Computed values

Formula & Method & Remark & Result \\
\hline
LaCu$_2$(10$\bar{1}$0) on top of AlInAs$_2$(100) [zincblende (110)] & r2SCAN+rVV10 with HSE06 band edges & this method failed a lab check: a barrier's change between two metals on one substrate & electron barrier 0.71 eV; hole barrier 0.69 eV \\
TiW(100) [bcc (100)] on top of OsAl$_2$(001) & r2SCAN+rVV10 with HSE06 band edges & this method failed a lab check: a barrier's change between two metals on one substrate & electron barrier 0.65 eV; hole barrier 0.39 eV \\
ThO$_2$(111) (fluorite structure)–Ta(110) interface & r2SCAN+rVV10 with HSE06 band edges & - & electron barrier 1.73 eV \\
Pt$_6$Si$_5$(001) on top of MoO$_3$(100) & r2SCAN+rVV10 with HSE06 band edges & this method failed a lab check: a barrier's change between two metals on one substrate & electron barrier 0.23 eV; hole barrier 2.97 eV \\
TaS$_3$(10$\bar{1}$) on top of PrNbO$_4$(22$\bar{1}$) & r2SCAN+rVV10 with HSE06 band edges & this method failed a lab check: a barrier's change between two metals on one substrate; 4f levels left out & electron barrier 2.35 eV; hole barrier 2.89 eV \\
1L-GaSe/Pd(111) & r2SCAN+rVV10 with HSE06 band edges & this method failed a lab check: a barrier's change between two contacts, against spectra & electron barrier 1.218 eV; hole barrier 1.77 eV \\
MoAl$_5$ contact on AlN(10$\bar{1}$0) & r2SCAN with HSE06 band edges & this method failed its lab check & electron barrier 2.20 eV; hole barrier 3.41 eV \\
WB$_2$(0001) on top of cubic C(100) & r2SCAN+rVV10 with HSE06 band edges & this method failed a lab check: a barrier's change between two metals on one substrate & electron barrier 3.99 eV; hole barrier 1.31 eV \\
Ga$_2$Hf$_2$O$_7$/GaN insulator-semiconductor interface & r2SCAN with hybrid band edges & a learned potential made the glass; this method failed a lab check: barrier for electrons & electron barrier 1.56 eV \\
ZrSi contact on diamond(001) & r2SCAN with HSE06 band edges & this method failed its lab check & electron barrier 3.89 eV; hole barrier 1.40 eV \\
Zr-ended SrZrO$_3$(010) (orthorhombic perovskite structure)–Rh(001) interface & r2SCAN+rVV10 with HSE06 band edges & - & electron barrier 2.36 eV \\
VN contact on InGaP$_2$(110) & r2SCAN with HSE06 band edges & this method failed a lab check: a barrier's change between two contacts on one III–V crystal; this method failed a lab check: a barrier's change between two nitrides or other such compounds on Si or Ge & electron barrier 0.98 eV; hole barrier 0.76 eV \\
TmMg(100) on top of MgAl$_2$O$_4$(100) & r2SCAN+rVV10 with HSE06 band edges & this method failed a lab check: a barrier's change between two metals on one substrate; 4f levels left out & electron barrier 1.99 eV; hole barrier 5.28 eV \\
Pd$_7$Se$_2$(100) on top of WS$_2$(0001) & r2SCAN+rVV10 with HSE06 band edges & this method failed a lab check: a barrier's change between two metals on one substrate & electron barrier 0.85 eV; hole barrier 0.66 eV \\
CoSi$_2$(111) on top of CaF$_2$(111) & r2SCAN+rVV10 with HSE06 band edges & this method failed a lab check: a barrier's change between two metals on one substrate & electron barrier 3.08 eV; hole barrier 6.42 eV \\
Pd$_2$Ge contact on AlAs(110) & r2SCAN with HSE06 band edges & this method failed a lab check: a barrier's change between two contacts on one III–V crystal; this method failed a lab check: a barrier's change between two nitrides or other such compounds on Si or Ge & electron barrier 1.01 eV; hole barrier 0.98 eV \\
hexagonal C(0001) on top of BaNiF$_6$(11$\bar{2}$0) & r2SCAN+rVV10 with HSE06 band edges & this method failed a lab check: a barrier's change between two metals on one substrate & electron barrier 0.53 eV; hole barrier 3.45 eV \\
TiPt$_8$ contact on 6H-SiC(000$\bar{1}$) & r2SCAN with HSE06 band edges & this method failed its lab check & electron barrier 0.63 eV; hole barrier 2.28 eV \\
Ni$_2$B(110) on top of Sr$_2$PdO$_3$(001) & r2SCAN+rVV10 with HSE06 band edges & this method failed a lab check: a barrier's change between two metals on one substrate & electron barrier 0.51 eV; hole barrier 1.52 eV \\
YTe contact on N-terminated diamond(111) & r2SCAN with HSE06 band edges & this method failed its lab check & electron barrier 0.58 eV; hole barrier 4.72 eV \\
WSi2 on AlGaN2(10-10) & r2SCAN with HSE06 band edges & this method failed its lab check & electron barrier 1.42 eV; hole barrier 2.77 eV \\
TaSi$_2$ contact on Si(001), with Al segregation & r2SCAN with HSE06 band edges & this method failed its lab check & electron barrier 0.65 eV; hole barrier 0.47 eV \\
Pd(111) on top of Se(10$\bar{1}$0) & r2SCAN+rVV10 with HSE06 band edges & this method failed a lab check: a barrier's change between two metals on one substrate & electron barrier 1.01 eV; hole barrier 0.56 eV \\
LaScO$_3$(100) (orthorhombic perovskite structure)–Ni(001) interface & r2SCAN+rVV10 with HSE06 band edges & - & electron barrier 2.17 eV \\
ScGa on c-BN(001) & r2SCAN with HSE06 band edges & this method failed its lab check & electron barrier 3.29 eV; hole barrier 2.49 eV \\
Ta$_2$C(10$\bar{1}$0) on top of SrTe(100) & r2SCAN+rVV10 with HSE06 band edges & this method failed a lab check: a barrier's change between two metals on one substrate & electron barrier 0.35 eV; hole barrier 1.84 eV \\
Pm-3m HoTl(100) on P-4m2 AlInP2(001) [zincblende (100)] & r2SCAN+rVV10 with HSE06 band edges & this method failed a lab check: a barrier's change between two metals on one substrate; 4f levels left out & electron barrier 0.56 eV; hole barrier 1.63 eV \\
HfNi$_2$Si$_2$ contact on diamond(001) & r2SCAN with HSE06 band edges & this method failed its lab check & electron barrier 4.33 eV; hole barrier 0.97 eV \\
PdCu contact on CdZnTe$_2$(001) & r2SCAN with HSE06 band edges & this method failed its lab check & electron barrier 0.70 eV; hole barrier 0.78 eV \\
Hf$_{0.8}$Si$_{0.2}$O$_{1.45}$N$_{0.36}$/1L-MoTe$_2$ insulator-semiconductor interface & r2SCAN with hybrid band edges & a learned potential made the glass; this method failed its lab check & electron barrier 1.583 eV; hole barrier 2.334 eV \\
amorphous Dy1O1.09N0.27 on GaN & r2SCAN with hybrid band edges & a learned potential made the glass; this method failed a lab check: barrier for electrons; 4f levels left out & electron barrier 1.011 eV \\
Ta$_2$N(11$\bar{2}$$\bar{1}$) on top of SrO$_2$(001) & r2SCAN+rVV10 with HSE06 band edges & this method failed a lab check: a barrier's change between two metals on one substrate & electron barrier 2.61 eV; hole barrier 2.10 eV \\